Computed values

Compound & Symmetry & Functional & Atomic volume [Å³/atom] \\
\hline
tetragonal LiSrGaAs$_{2}$ & I$\bar{4}$m2 & r²SCAN & 21.6 \\
TbCuO2 & P63/mmc & r²SCAN & 15.5 \\